Calculated properties

crystal	space group	system	functional	N(E) within ~0.4 eV of EF [states/eV per atom]
Nb-Co-Al compound NbCoAl₅	P4/mmm, no. 123	neutral vacant Al site (11-fold site), 28 atoms per supercell	PBEsol	0.453